We ran r²SCAN+rVV10 on In₂BiAs (indium bismuth arsenide) in I-42d, No. 122 and found that its proportion of the equilibrium crystal habit covered by {001} faces is 2.4 %. When NiTi₄S₈ (nickel titanium sulfide) in C2/m, No. 12 is calculated with r2SCAN, the bulk elastic modulus is 65 GPa. We ran r²SCAN+rVV10 on LiTa₃O₈ (lithium tantalum oxide) in C2/c, No. 15 and found that its STH level depth is 2.12 eV, its self-trapped hole (STH) binding energy is 0.75 eV and its STH level depth on oxygen is 2.12 eV. We ran r2SCAN on the Lu-Co-Al compound Lu₂Co₂Al in Immm, No. 71 and found that its bulk elastic modulus is 97 GPa. We ran r2SCAN on Ca3Zn2P4 in C2/m and found that its volumetric mass density is 3.41 g/cm^3, its ΔE vs. competing phases is 27 meV per atom and its atomization energy per atom is 3.55 eV/atom. We ran r2SCAN on the (100) face of Sc₅Si₂Te₂ in Cmce, No. 64 and found that its specific surface energy is 0.41 J m-2. We ran r2SCAN on the (111) face of CaLaMgTaO₆ in Pc, No. 7 and found that its specific surface energy is 1.42 J m-2. When CaHf4N5 in R-3m is calculated with r2SCAN, the formation energy from the elements is -1.87 eV/atom.